First-principles data

formula & symmetry & case & theory & calculated band gap [eV] \\
\hline
ZrTi$_{3}$Mo$_{6}$Cr$_{2}$ & R3m, no. 160 & using the Hf$_{3}$ZrMo$_{6}$Cr$_{2}$ cell parameters & HSE & 0.00 \\